According to r2SCAN+SOC, orthorhombic RbNaCaCl4 (Imma) has a valence spin splitting of 0.00 meV, a valence spin splitting coefficient α of 0.00 eV Å, a conduction spin splitting of 0.00 meV and a conduction spin splitting coefficient α of 0.00 eV Å.
At the r2SCAN+SOC level, LiCuZrS3 (P21/m) shows a valence spin splitting of 0.00 meV, a valence spin splitting coefficient α of 0.00 eV Å, a conduction spin splitting of 0.00 meV and a conduction spin splitting coefficient α of 0.00 eV Å.
According to r2SCAN+SOC, hexagonal Ba3Te2O9 (P63/mmc) has a valence spin splitting of 0.00 meV, a valence spin splitting coefficient α of 0.00 eV Å, a conduction spin splitting of 0.00 meV and a conduction spin splitting coefficient α of 0.00 eV Å.
According to r2SCAN+SOC, monoclinic Ba3Sb4O (P21/c) has a valence spin splitting of 0.00 meV, a valence spin splitting coefficient α of 0.00 eV Å, a conduction spin splitting of 0.00 meV and a conduction spin splitting coefficient α of 0.00 eV Å.
At the r2SCAN+SOC level, monoclinic C6H18I6N2Pb (P21/c) shows a valence spin splitting of 0.00 meV, a valence spin splitting coefficient α of 0.00 eV Å, a conduction spin splitting of 0.00 meV and a conduction spin splitting coefficient α of 0.00 eV Å.
At the r2SCAN+SOC level, orthorhombic dibasic lead sulfate (Cmcm) shows a valence spin splitting of 0.00 meV, a valence spin splitting coefficient α of 0.00 eV Å, a conduction spin splitting of 0.00 meV and a conduction spin splitting coefficient α of 0.00 eV Å.
At the r2SCAN+SOC level, Ba2AgN (R3m) shows a valence spin splitting of 110 meV and a conduction spin splitting of 0.00 meV.
According to r2SCAN+SOC, monoclinic PbHS (P21/c) has a valence spin splitting of 0.00 meV, a valence spin splitting coefficient α of 0.00 eV Å, a conduction spin splitting of 0.00 meV and a conduction spin splitting coefficient α of 0.00 eV Å.
According to r2SCAN+SOC, rhombohedral Sr7CaPt2O12 (R32) has a valence spin splitting of 0.00 meV and a conduction spin splitting of 5 meV.
At the r2SCAN+SOC level, rhombohedral PbY2CdO6 (R3) shows a valence spin splitting of 18 meV, a valence spin splitting coefficient α of 0.23 eV Å and a conduction spin splitting of 0.00 meV.
At the r2SCAN+SOC level, monoclinic Ba6RhAs2Br3 (C2/m) shows a valence spin splitting of 0.00 meV, a valence spin splitting coefficient α of 0.00 eV Å, a conduction spin splitting of 0.00 meV and a conduction spin splitting coefficient α of 0.00 eV Å.
At the r2SCAN+SOC level, rhombohedral Ca3GeN3 (R-3) shows a valence spin splitting of 0.00 meV, a valence spin splitting coefficient α of 0.00 eV Å, a conduction spin splitting of 0.00 meV and a conduction spin splitting coefficient α of 0.00 eV Å.
According to r2SCAN+SOC, triclinic C15H10N2OS (P-1) has a valence spin splitting of 0.00 meV, a valence spin splitting coefficient α of 0.00 eV Å, a conduction spin splitting of 0.00 meV and a conduction spin splitting coefficient α of 0.00 eV Å.
At the r2SCAN+SOC level, orthorhombic K2NaNpO5 (Immm) shows a valence spin splitting of 0.00 meV, a valence spin splitting coefficient α of 0.00 eV Å, a conduction spin splitting of 0.00 meV and a conduction spin splitting coefficient α of 0.00 eV Å.
At the r2SCAN+SOC level, triclinic Na4Cr3UO14 (P-1) shows a valence spin splitting of 0.00 meV, a valence spin splitting coefficient α of 0.00 eV Å, a conduction spin splitting of 0.00 meV and a conduction spin splitting coefficient α of 0.00 eV Å.
At the r2SCAN+SOC level, tetragonal Na2BaSiS4 (I-42m) shows a valence spin splitting of 0.00 meV and a conduction spin splitting of 0.00 meV.
According to r2SCAN+SOC, CsRbSbF5 (Cmcm) has a valence spin splitting of 0.00 meV, a valence spin splitting coefficient α of 0.00 eV Å, a conduction spin splitting of 0.00 meV and a conduction spin splitting coefficient α of 0.00 eV Å.
At the r2SCAN+SOC level, tetragonal Ba8Bi4Zr3O24 (I4/mmm) shows a valence spin splitting of 0.00 meV, a valence spin splitting coefficient α of 0.00 eV Å, a conduction spin splitting of 0.00 meV and a conduction spin splitting coefficient α of 0.00 eV Å.
At the r2SCAN+SOC level, orthorhombic In5As3S3 (Pmm2) shows a valence spin splitting of 0.00 meV, a valence spin splitting coefficient α of 0.20 eV Å, a conduction spin splitting of 0.00 meV and a conduction spin splitting coefficient α of 0.11 eV Å.
According to r2SCAN+SOC, Hg2GeTe4 (I-4) has a valence spin splitting of 8 meV, a valence spin splitting coefficient α of 0.76 eV Å, a conduction spin splitting of 2 meV and a conduction spin splitting coefficient α of 0.46 eV Å.
According to r2SCAN+SOC, monoclinic Pb(SeO3)2 (P21/c) has a valence spin splitting of 0.00 meV, a valence spin splitting coefficient α of 0.00 eV Å, a conduction spin splitting of 0.00 meV and a conduction spin splitting coefficient α of 0.00 eV Å.
According to r2SCAN+SOC, orthorhombic LaBTeO5 (Pbca) has a valence spin splitting of 0.00 meV, a valence spin splitting coefficient α of 0.00 eV Å, a conduction spin splitting of 0.00 meV and a conduction spin splitting coefficient α of 0.00 eV Å.
According to r2SCAN+SOC, orthorhombic PbUO2(SeO3)2 (Pmc21) has a valence spin splitting of 13 meV, a valence spin splitting coefficient α of 0.13 eV Å and a conduction spin splitting of 3 meV.
According to r2SCAN+SOC, tetragonal NaTlZn2F6 (P4/mmm) has a valence spin splitting of 0.00 meV, a valence spin splitting coefficient α of 0.00 eV Å, a conduction spin splitting of 0.00 meV and a conduction spin splitting coefficient α of 0.00 eV Å.